With HSE06 hybrid DFT, we obtain for SrCaSn (Pnma) a magnetic moment of 0.00 μB per atom.

Calculations on Tl<sub>2</sub>Li<sub>2</sub>SiO<sub>4</sub> (C2, #5) with r2SCAN meta-GGA yield a magnetic moment of 0.00 μB per atom.

With r2SCAN+rVV10, we obtain for PdK<sub>6</sub>Te<sub>2</sub> (Immm, #71) a magnetic moment of 0.00 μB per atom.

With DFT (PBEsol), we obtain for Sc<sub>3</sub>LiO<sub>4</sub> (Pm-3m, #221) a magnetic moment of 0.00 μB per atom.

With r2SCAN meta-GGA, we obtain for AlIrSr<sub>2</sub> (R3m, #160) a magnetic moment of 0.00 μB per atom.

Calculations on Al<sub>2</sub>LuB<sub>6</sub> (P6/mmm, #191) with r2SCAN meta-GGA yield a magnetic moment of 0.00 μB per atom.

With r2SCAN meta-GGA, we obtain for Li<sub>2</sub>SrMgSb<sub>2</sub> (P3m1, trigonal) a magnetic moment of 0.00 μB per atom.

Calculations on TlCaI3 (R-3) with r2SCAN+rVV10 yield a magnetic moment of 0.00 μB per atom.

With r2SCAN meta-GGA, we obtain for CaLi<sub>4</sub>Sb<sub>2</sub> (P6<sub>3</sub>/mmc, #194) a magnetic moment of 0.00 μB per atom.

With DFT (PBE), we obtain for IrCuTe<sub>3</sub> (R3m, #160) a magnetic moment of 0.00 μB per atom.

With r2SCAN+rVV10, we obtain for GaAl<sub>2</sub>AsS<sub>3</sub> (Pmm2, orthorhombic) a magnetic moment of 0.00 μB per atom.

With r2SCAN+rVV10, we obtain for NbSe3 (Immm) a magnetic moment of 0.00 μB per atom.

Calculations on Ru<sub>3</sub>ScC (Pm-3m, #221) with r2SCAN+rVV10 yield a magnetic moment of 0.00 μB per atom.

Calculations on Li<sub>2</sub>KP<sub>2</sub> (I4/mmm, #139) with r2SCAN meta-GGA yield a magnetic moment of 0.00 μB per atom.

With DFT (PBE), we obtain for Li2AgPb (Fm-3m) a magnetic moment of 0.00 μB per atom.

Calculations on trithallium phosphate (P6<sub>3</sub>, #173) with r2SCAN+rVV10 yield a magnetic moment of 0.00 μB per atom.

Calculations on HgPbBr<sub>4</sub> (C2/m, #12) with rev-vdW-DF2 yield a magnetic moment of 0.00 μB per atom.

With r2SCAN meta-GGA, we obtain for In<sub>2</sub>Ca<sub>5</sub>Sb<sub>6</sub> (Pbam, #55) a magnetic moment of 0.00 μB per atom.

With r2SCAN meta-GGA, we obtain for Hf<sub>4</sub>MgC<sub>3</sub> (R-3m, #166) a magnetic moment of 0.00 μB per atom.

With r2SCAN meta-GGA, we obtain for In<sub>4</sub>Sc<sub>2</sub>O<sub>9</sub> (P-3c1, #165) a magnetic moment of 0.00 μB per atom.

Calculations on AcAu5In (I-4m2) with r2SCAN meta-GGA yield a magnetic moment of 0.00 μB per atom.

With r2SCAN meta-GGA, we obtain for LiSrTa<sub>2</sub>O<sub>7</sub>H (Ama2, #40) a magnetic moment of 0.00 μB per atom.

Calculations on Pt<sub>2</sub>CaSi<sub>2</sub> (I4/mmm, #139) with r2SCAN meta-GGA yield a magnetic moment of 0.00 μB per atom.

With r2SCAN meta-GGA, we obtain for NbBeH (Cmcm) a magnetic moment of 0.00 μB per atom.

With r2SCAN meta-GGA, we obtain for Cu<sub>2</sub>SmLiP<sub>2</sub> (P-3m1, #164) (remark: 4f moments left out) a magnetic moment of 0.00 μB per atom.

With r2SCAN meta-GGA, we obtain for HfZrTc2 (Fm-3m) a magnetic moment of 0.00 μB per atom.

Calculations on SnZrN<sub>2</sub> (R3m, #160) with r2SCAN meta-GGA yield a magnetic moment of 0.00 μB per atom.

Calculations on delafossite ScAgO<sub>2</sub> with r2SCAN+rVV10 yield a magnetic moment of 0.00 μB per atom.

With DFT (PBEsol), we obtain for ZnNa<sub>2</sub>SiS<sub>4</sub> (Pc, #7) a magnetic moment of 0.00 μB per atom.

With r2SCAN meta-GGA, we obtain for Au<sub>2</sub>CaO<sub>4</sub> (I4<sub>1</sub>/a, #88) a magnetic moment of 0.00 μB per atom.

Calculations on Ga<sub>2</sub>Rh<sub>2</sub>Sr (I4/mmm, #139) with DFT (PBE) yield a magnetic moment of 0.00 μB per atom.

Calculations on trisilicon tetranitride (Pnma, #62) with r2SCAN meta-GGA yield a magnetic moment of 0.00 μB per atom.